DFT results

NiSr2O4 (Fd-3m); optB88-vdW; theoretical band gap 0.00 eV
omega-Ti; PBEsol+DMFT; theoretical band gap 0.00 eV; vs experiment: Ti (hexagonal): band gap 0 eV (a metal, no gap)
BaBF5 (Pmn21), +1% biaxial strain parallel to (001); DFT (PBEsol); theoretical band gap 7.67 eV
CrSi2 (Fddd); hybrid DFT (HSE06) (remark: doubtful: the k-points may have missed a band edge, or a crossing of bands); theoretical band gap 0.85 eV; vs experiment: CrSi2 (C40, P6222): band gap 0.35 eV (single crystal)
Ru3AgNi2Pt2 (I4mm), constrained to the Pt2Ni2CuRu3 lattice; HISS; theoretical band gap 0.00 eV
Al4CO4 (Cmc21), +1% biaxial strain parallel to (001); LAK; theoretical band gap 4.44 eV
V3Si4C7 (R3m), at p = 7.5 GPa; v2-sregTM; theoretical band gap 0.00 eV
MnBeO2 (I-42d); PBEsol+DMFT (remark: not the ground state); theoretical band gap 4.12 eV
CaC2 (I4/mmm), at 4 GPa; hybrid DFT (HSE06); theoretical band gap 2.17 eV
C18H8N4O2 (C2/m), at p = 2 GPa; HSE06+D3; theoretical band gap 2.67 eV
tetragonal IrTi, -2.4% strain along the [001] axis, no transverse cell relaxation; hybrid DFT (HSE06); theoretical band gap 0.00 eV; vs experiment: unstrained IrTi (phase not stated): band gap 0 eV (a metal, no gap)
W5MoN6 (P3m1), +2% biaxial strain in the (0001) plane, other dimensions held; WC; theoretical band gap 0.00 eV
SrAl2 (P6/mmm); DFT (PBEsol); theoretical band gap 0.00 eV
C4H12F4O2Te2Ge2 (P-1), at 4.5 GPa; LC-ωPBE; theoretical band gap 9.26 eV
Ca2KCsSb2 (P4mm); hybrid DFT (HSE06); theoretical band gap 2.08 eV
NiFeSi (P63/mmc); DFT (PBEsol); theoretical band gap 0.00 eV